First-principles data

HfO2 in Pca2_1, No. 29, point defect Al_Hf, μ_tot(q = +1) = 2 μB, μ_tot(q = 0) = 1 μB by HISS + one-dimensional multiphonon theory with HSE06 coupling (remark: the same atoms are lower as another defect; near or past the s-wave limit, so it only shows fast capture; such values missed their lab check badly, and real capture can be far faster) -> hole capture cross section by direct multiphonon emission at 300 K for the defect in charge state 0 1.5e-14 cm²
α-cristobalite SiO2(101) with 4.9 single silanols per nm², band of the O-H stretch of hydrogen-bonded OH bonded to Si (the lower in wavenumber of 2 such; one mode per cell) at the reacting site after the step O-H* + RuCpEt(CO)2 → O-Ru(C5H5)(CO)2* + C2H6, 1.6 nm² cell by rev-vdW-DF2 (remark: such values missed their lab check in r2SCAN+rVV10; the product may have lower forms) -> harmonic normal-mode frequency 3304 cm-1